DFT results

According to DFT-r2SCAN, TaIrSi (tantalum iridium silicide) [P21/m, no. 11] has a mean Bader basin volume (Ta) of 13.4 Å³, a mean Bader basin volume (Ir) of 19.6 Å³ and a mean Bader basin volume (Si) of 11.3 Å³.
At the r2SCAN+rVV10 level, Rb6MnSe4 (rubidium manganese selenide) [P63mc, no. 186] shows a mean Bader basin volume (Rb) of 29.8 Å³, a mean Bader basin volume (Mn) of 15.4 Å³ and a mean Bader basin volume (Se) of 46.0 Å³.
At the DFT-r2SCAN level, LaMg2Au4Zn intermetallic [R-3m, no. 166] shows a mean Bader basin volume (La) of 22.7 Å³, a mean Bader basin volume (Mg) of 6.1 Å³, a mean Bader basin volume (Au) of 28.4 Å³ and a mean Bader basin volume (Zn) of 12.5 Å³.
At the r2SCAN+U level, Cs2CrF6 (cesium chromium fluoride) [Fm-3m, no. 225] shows a mean Bader basin volume (Cs) of 34.9 Å³, a mean Bader basin volume (Cr) of 6.3 Å³ and a mean Bader basin volume (F) of 15.7 Å³.